{"formula": "Mn2NiCo", "sg": "No. 187", "xc": "r2SCAN", "transverse speed of sound in a polycrystal [km/s]": 3.712, "elastic Debye temperature [K]": 569.4}
{"formula": "Cs2NaLi2Br5", "sg": "P-1", "xc": "PET-OMat-S (machine-learned potential)", "transverse speed of sound in a polycrystal [km/s]": 1.106, "elastic Debye temperature [K]": 110.6}
{"formula": "NiCuSrP2", "sg": "No. 5", "xc": "PET-OMat-S (machine-learned potential)", "transverse speed of sound in a polycrystal [km/s]": 3.231, "elastic Debye temperature [K]": 422.3}
{"formula": "AlAg3S4", "sg": "No. 7", "xc": "PET-OMat-S (machine-learned potential)", "transverse speed of sound in a polycrystal [km/s]": 1.554, "elastic Debye temperature [K]": 185.9}
{"formula": "CuAg2FrS2", "sg": "No. 12", "xc": "PBEsol", "transverse speed of sound in a polycrystal [km/s]": 1.238, "elastic Debye temperature [K]": 132.4}
{"formula": "Al4CuGdGe2", "sg": "No. 166", "xc": "PBEsol", "transverse speed of sound in a polycrystal [km/s]": 3.266, "elastic Debye temperature [K]": 406.2}
{"formula": "Cu5AuAg2", "sg": "No. 74", "xc": "EAM (force field)", "transverse speed of sound in a polycrystal [km/s]": 1.467, "elastic Debye temperature [K]": 204.5}
{"formula": "Zr4Si4Te2SeS", "sg": "Ama2", "xc": "MACE-MPA-0 (machine-learned potential)", "remark": "doubtful: it relaxed to a cell whose proportions differ from the given one's by over 8%", "transverse speed of sound in a polycrystal [km/s]": 2.900, "elastic Debye temperature [K]": 347.4}
{"formula": "Al4InSb2As3", "sg": "No. 119", "xc": "r2SCAN", "transverse speed of sound in a polycrystal [km/s]": 2.884, "elastic Debye temperature [K]": 320.1}
{"formula": "RuEuAs", "sg": "No. 129", "xc": "HSE06+D3(BJ)", "transverse speed of sound in a polycrystal [km/s]": 2.332, "elastic Debye temperature [K]": 284.6}
{"formula": "Pb2SrSe3", "sg": "No. 71", "xc": "PBEsol", "transverse speed of sound in a polycrystal [km/s]": 1.967, "elastic Debye temperature [K]": 212.2}
{"formula": "TiAl2BaO6", "sg": "No. 146", "case": "ordered, space group R3, 67% unlike pairs", "xc": "MACE-MPA-0 (machine-learned potential)", "transverse speed of sound in a polycrystal [km/s]": 3.221, "elastic Debye temperature [K]": 446.2}
{"formula": "Hg5MgS6", "sg": "No. 21", "xc": "r2SCAN", "transverse speed of sound in a polycrystal [km/s]": 1.534, "elastic Debye temperature [K]": 175.1}
{"formula": "Co6NbTaSc4", "sg": "No. 139", "xc": "PBEsol", "transverse speed of sound in a polycrystal [km/s]": 2.732, "elastic Debye temperature [K]": 373.3}
{"formula": "Zn2SbV3O8", "sg": "No. 166", "xc": "PBEsol", "remark": "not the ground state", "transverse speed of sound in a polycrystal [km/s]": 3.198, "elastic Debye temperature [K]": 477.9}
{"formula": "CdNa2SiSeS3", "sg": "No. 36", "xc": "PET-OMat-S (machine-learned potential)", "transverse speed of sound in a polycrystal [km/s]": 1.835, "elastic Debye temperature [K]": 216.2}
{"formula": "RuMn3Y2Si4", "sg": "No. 115", "xc": "r2SCAN", "transverse speed of sound in a polycrystal [km/s]": 3.846, "elastic Debye temperature [K]": 503.0}
{"formula": "PbCo2V", "sg": "No. 225", "xc": "r2SCAN", "transverse speed of sound in a polycrystal [km/s]": 2.042, "elastic Debye temperature [K]": 284.4}
{"formula": "NiCo3Pt", "sg": "No. 160", "xc": "PBEsol", "transverse speed of sound in a polycrystal [km/s]": 3.078, "elastic Debye temperature [K]": 450.9}
{"formula": "CsPH", "sg": "C2/m", "xc": "r2SCAN", "transverse speed of sound in a polycrystal [km/s]": 1.355, "elastic Debye temperature [K]": 148.6}
{"formula": "IrFe4Ti5", "sg": "No. 123", "xc": "PBEsol", "transverse speed of sound in a polycrystal [km/s]": 3.216, "elastic Debye temperature [K]": 457.6}
{"formula": "Pt9MnZr2", "sg": "No. 123", "xc": "PBEsol", "transverse speed of sound in a polycrystal [km/s]": 2.427, "elastic Debye temperature [K]": 324.1}
{"formula": "Mg2Lu2O5", "sg": "P63/mmc", "xc": "PBEsol", "transverse speed of sound in a polycrystal [km/s]": 2.857, "elastic Debye temperature [K]": 400.4}
{"formula": "BiLaRb2Te4", "sg": "No. 10", "case": "P = 1 GPa", "xc": "PBEsol", "transverse speed of sound in a polycrystal [km/s]": 1.653, "elastic Debye temperature [K]": 164.0}